Simulation summary

Calculations on the complex formed by a fluorine-on-oxygen substitution and a nitrogen-on-oxygen substitution in periclase (MgO) (charge +1, spin 1/2, about C2 symmetry, nucleus: O with 6 Mg at 2.09 to 2.11 Å, 3.02 Å from the atom with the most spin, mean of 2 alike) with r2SCAN on HSE06 geometries (remark: in a test radical the isotropic part was over 25% off the all-electron value) yield an isotropic ¹⁷O hyperfine coupling a of -0.84 MHz and an axial ¹⁷O hyperfine coupling b (A∥ = a + 2b) of -1.69 MHz. Calculations on a mercury-on-aluminum substitution in alpha-Al₂O₃ [R3̄c] (charge +1, spin 1, about C3 symmetry, nucleus: O with 3 Al at 1.84 to 1.97 Å and 1 Hg at 2.06 Å, 2.06 Å from the atom with the most spin, mean of 3 alike) with HSE06 yield an isotropic ¹⁷O hyperfine coupling a of -18.4 MHz, an axial ¹⁷O hyperfine coupling b (A∥ = a + 2b) of -19.6 MHz, a quadrupole coupling eQVzz/h of ¹⁷O of -5.83 MHz, a field-gradient asymmetry η of 0.50, a net spin on the atom (in its Voronoi cell) of 0.215 electrons and a net s spin on the atom (in its PAW sphere) of 0.006 electrons. Calculations on Nb on Hf's site next to a vacancy of O in monoclinic HfO2 [P21/c] (charge -3, spin 1, on the O site with 3 Hf at a mean 2.08 Å, about C1 symmetry, nucleus: O with 3 Hf at 2.07 to 2.15 Å, 2.83 Å from the atom with the most spin) with HSE06 (remark: the ground state is unsure) yield an isotropic ¹⁷O hyperfine coupling a of -7.70 MHz, an axial ¹⁷O hyperfine coupling b (A∥ = a + 2b) of -1.15 MHz, a quadrupole coupling eQVzz/h of ¹⁷O of 1.76 MHz, a field-gradient asymmetry η of 0.42, a net spin on the atom (in its Voronoi cell) of 0.026 electrons and a net s spin on the atom (in its PAW sphere) of 0.002 electrons. With DD-PBE0 on HSE06 geometries, we obtain for the complex formed by an aluminum-on-hafnium substitution and the hydrogen interstitial in HfZrO₄ (hafnium zirconium oxide) [Pc] (polar orthorhombic phase, Hf and Zr in alternate (001) planes, charge +1, spin 1/2, about C1 symmetry, nucleus: O with 2 Hf at 2.06 to 2.13 Å and 1 Zr at 2.19 Å, 2.59 Å from the atom with the most spin) (remark: a lower, rearranged state exists) an isotropic ¹⁷O hyperfine coupling a of -11.8 MHz, an axial ¹⁷O hyperfine coupling b (A∥ = a + 2b) of -15.4 MHz, a quadrupole coupling eQVzz/h of ¹⁷O of 0.80 MHz and a net spin on the atom (in its Voronoi cell) of 0.089 electrons. With r2SCAN on HSE06 geometries, we obtain for N on O's site next to N on O's site in cubic Y2O3 [Ia-3] (charge +1, spin 1/2, about C2 symmetry, nucleus: O with 4 Y at 2.21 to 2.34 Å, 3.07 Å from the atom with the most spin, mean of 2 alike) (remark: in a test radical the isotropic part was over 25% off the all-electron value) an isotropic ¹⁷O hyperfine coupling a of 0.75 MHz and an axial ¹⁷O hyperfine coupling b (A∥ = a + 2b) of -0.15 MHz. With HSE06, we obtain for the complex formed by a lanthanum-on-zirconium substitution and a nitrogen-on-oxygen substitution in monoclinic ZrO₂ (charge +3, spin 1/2, on the O site with 3 Zr at a mean 2.09 Å, about C1 symmetry, nucleus: O with 1 N at 1.36 Å and 3 Zr at 2.30 to 2.36 Å, 1.36 Å from the atom with the most spin) an isotropic ¹⁷O hyperfine coupling a of -14.7 MHz, an axial ¹⁷O hyperfine coupling b (A∥ = a + 2b) of -23.7 MHz, a quadrupole coupling eQVzz/h of ¹⁷O of -12.2 MHz, a field-gradient asymmetry η of 0.44, a net spin on the atom (in its Voronoi cell) of 0.123 electrons and a net s spin on the atom (in its PAW sphere) of 0.002 electrons. Calculations on the complex formed by a phosphorus-on-silicon substitution and a silicon vacancy defect in zircon-type ZrSiO₄ (charge 0, spin 1/2, about Cs symmetry, nucleus: O with 1 O at 1.30 Å and 2 Zr at 2.15 to 2.85 Å, with the most spin, mean of 2 alike) with HSE06 yield an isotropic ¹⁷O hyperfine coupling a of -42.8 MHz, an axial ¹⁷O hyperfine coupling b (A∥ = a + 2b) of -86.9 MHz, a quadrupole coupling eQVzz/h of ¹⁷O of -13.6 MHz, a field-gradient asymmetry η of 0.89, a net spin on the atom (in its Voronoi cell) of 0.500 electrons and a net s spin on the atom (in its PAW sphere) of 0.008 electrons. Calculations on the complex formed by an iron-on-gallium substitution and a germanium-on-gallium substitution in monoclinic Ga₂O₃ (charge 0, spin 2, on the Ga site with 4 O at a mean 1.84 Å and the Ga site with 6 O at a mean 2.00 Å, about C1 symmetry, nucleus: O with 3 Ga at 1.84 to 2.02 Å and 1 Fe at 2.19 Å, 2.19 Å from the atom with the most spin) with PBEsol on HSE06 geometries yield an isotropic ¹⁷O hyperfine coupling a of -9.73 MHz, an axial ¹⁷O hyperfine coupling b (A∥ = a + 2b) of -2.40 MHz and a net spin on the atom (in its Voronoi cell) of 0.053 electrons.